Calculations on tetragonal Ag₅Cu₃ (#123) (uniaxial [110] strain of +1.5%, laterally clamped) with r2SCAN yield a density of states within about 0.2 eV of the Fermi energy of 0.268 states/eV per atom.

Calculations on orthorhombic Si₃Ni₂ (#71) (fixed Al₃Ni₂ cell) with r²SCAN+rVV10 yield a density of states within about 0.2 eV of the Fermi energy of 0.490 states/eV per atom.

Calculations on orthorhombic W₂Nb₂CN₃ (#38) (fixed Ta₂Nb₂CN₃ cell) with BEEF-vdW yield a density of states within about 0.2 eV of the Fermi energy of 0.291 states/eV per atom.

Calculations on hexagonal CoPd₅ (#189) with LDA (VWN) yield a density of states within about 0.2 eV of the Fermi energy of 1.421 states/eV per atom, a spin polarization near the Fermi level of -69.40 % and a largest local magnetic moment (spin contribution) of 2.167 Bohr magnetons.

Calculations on tetragonal Ti₂Mo₂Cu (#139) with rSCAN yield a density of states within about 0.2 eV of the Fermi energy of 0.951 states/eV per atom.

With r²SCAN+D3(BJ)-ATM+SOC, we obtain for tetragonal Ti₄IrAu (#123) a density of states within about 0.2 eV of the Fermi energy of 0.451 states/eV per atom.

Calculations on trigonal V₂CuCS₂ (#156) with LDA yield a density of states within about 0.2 eV of the Fermi energy of 0.469 states/eV per atom.

Calculations on CoSi (Immm) (+3.38% shear strain between [010] and [001]) with WC yield a density of states within about 0.2 eV of the Fermi energy of 0.550 states/eV per atom and a ⟨vF⟩ of 3.036 10⁵ m/s.